Calculated properties

At the PBEsol level, the (11-20) surface of SnC in P3m1 (7.1 Å film) shows a density of states within about 0.2 eV of the Fermi energy of 0.153 states/eV per atom. According to PBE, the RuNiAl2 (110) surface in P4/mmm (10.5 Å film) has a density of states within about 0.2 eV of the Fermi energy of 0.516 states/eV per atom. According to PBE, the HfZrWN3 (010) surface in Imm2 (6.7 Å film) has a density of states within about 0.2 eV of the Fermi energy of 0.491 states/eV per atom. According to PBE+D3(BJ), a free-standing 2D crystal of NbSSe in P6_3mc (3 layers) has a density of states within about 0.2 eV of the Fermi energy of 0.900 states/eV per atom. At the PBEsol level, the (010) surface of Fe2SiP in Pmc21 (17.7 Å film) (remark: doubtful) shows a density of states within about 0.2 eV of the Fermi energy of 1.016 states/eV per atom. At the LDA level, the (100) surface of W3Mo2 in C2/m (19.5 Å film) shows a density of states within about 0.2 eV of the Fermi energy of 0.657 states/eV per atom. At the PBEsol level, TiAu3 in I4/mmm shows a density of states within about 0.2 eV of the Fermi energy of 0.771 states/eV per atom, an average vF of 3.480 10⁵ m/s, a spin polarization around the Fermi energy of 7.40 % and a largest atomic spin magnetic moment of 0.225 μB. According to PBE, the Li3Au (110) surface in Fm-3m (11.0 Å film) has a density of states within about 0.2 eV of the Fermi energy of 0.394 states/eV per atom.